Computed values

compound & symmetry & system & functional & remark & net magnetic moment of the simulation cell (spin only) [μB] & maximum site-projected spin moment [μB] \\
\hline
WAlO4 & C2/m, no. 12 & Ir_W defect, 1 in 6 & DFT-PBEsol & - & 1 & 0.410 \\
SrAl2P2 & P63/mmc, no. 194 & neutral Vac_P defect, 40-atom cell & r2SCAN0 & doubtful & 0.500 & 0.032 \\